Simulation summary

Crystal, Space group, System, Functional, Remark, e²qQ/h for ⁶⁹Ga [MHz], Site spin magnetisation (Voronoi-cell integration) [electrons]
GaN (gallium nitride), -, "V_N–V_Ga center, charge +3, spin 3/2, about Cs symmetry, nucleus: Ga with 4 N at 1.93 to 1.95 Å, 1.93 Å from the atom with the most spin, mean of 2 alike", r2SCAN on HSE06 geometries, a state with opposed spins is lower; the ground state is unsure, -9.16, -0.006
β-Ga2O3, "C2/m, monoclinic", "V_Ga–F_O center, charge -1, spin 1/2, on the Ga site with 4 O at a mean 1.84 Å and the O site with 3 Ga at a mean 1.91 Å, about Cs symmetry, nucleus: Ga with 4 O at 1.82 to 1.86 Å, 4.28 Å from the atom with the most spin", DD-PBE0 on HSE06 geometries, -, 15.9, 0.000
InGaZnO4, P2/m, "Hf on In's site next to interstitial O, Ga and Zn ordered in rows, charge +2, spin 1/2, on the In site with 6 O at a mean 2.19 Å, about Cs symmetry, nucleus: Ga with 5 O at 1.86 to 2.22 Å, 2.22 Å from the atom with the most spin", r2SCAN on HSE06 geometries, -, 22.2, -0.001